When a neutral Sn vacancy (V_Sn) in tetragonal Y4CSn2 (#139) (35-atom supercell, elemental reference states) is calculated with LDA (remark: doubtful: it includes the strain energy of another functional's geometry), the formation energy is 3.71 eV.
When tetragonal LaTiSnO6 (#82) is calculated with PBEsol, the density of states within about 0.4 eV of the Fermi energy is 0.687 states/eV per atom.
We ran rev-vdW-DF2 on a neutral La self-interstitial (La_i) in orthorhombic La3GeSe2 (#71) (30-atom supercell, elemental reference states) (remark: doubtful: it includes the strain energy of another functional's geometry) and found that its formation energy is 4.36 eV.
When the (100) surface of tetragonal Mo2RhNi (#139) (5.6-Å-thick slab) is calculated with LDA (remark: doubtful: it includes the strain energy of another functional's geometry), the surface energy σ is 3.26 J/m^2.